DFT results

r2SCAN+rVV10 run on RhZrSbSe5 (Pnma, orthorhombic) finished: crystallographic density D_x = 5.98 g/cc, energy relative to the most stable decomposition products = 41 meV/atom, cohesive energy per atom = 4.36 eV/atom